Calculated properties

Within HSE06 on r2SCAN geometries, an O atom (bonded to 2 Ga and 1 Zn; 3.40 Å from the defect) at interstitial H (charge +1; as a hydroxyl; nearest metals Zn at 2.6 Å, Ga at 2.6 Å, Zn at 2.7 Å, In at 2.8 Å and In at 3.2 Å) in a-InGaZnO4 model prepared by cooling at 3 K/ps (remark: such values missed their lab check; a learned potential made the glass; includes a lasting rearrangement of the glass) is found to have a nuclear quadrupole coupling constant C_Q of ¹⁷O of 5.26 MHz.
Within binary-encounter-Bethe (BEB) theory on Hartree-Fock orbitals with an ωB97M-V threshold, gaseous MoO2Cl2(AsH3) (name: (arsine)dichlorodioxomolybdenum) (remark: not checked against measurements; Hartree-Fock's electronic state may differ from DFT's) is found to have a total electron-impact ionization cross section at 100 eV of 15.9 Å², a total electron-impact ionization cross section at 200 eV of 12.8 Å², a total electron-impact ionization cross section at 500 eV of 7.63 Å² and a total electron-impact ionization cross section at 1000 eV of 4.65 Å².